First-principles data

[r2SCAN+rVV10] hydroxylated α-cristobalite SiO2(101) (single silanols, 4.9 OH/nm²), band of the O-H stretch of hydrogen-bonded OH bonded to Si (one mode per cell) at the reacting site before the step O-HfCl3* + N2H4 → O-HfCl2(NHNH2)* + HCl (earlier: HfCl4 binds at O-H and loses Cl as HCl), simulation cell of 1.6 nm² (remark: such values missed their lab check in r2SCAN+rVV10; rough for a hydrogen-bonded group): anharmonicity-corrected wavenumber (Morse model) = 3417 1/cm